First-principles data

When anhydrite-type NaClO₄ is calculated with r²SCAN, the electronic dielectric permittivity εel (r2SCAN meta-GGA) is 2.17.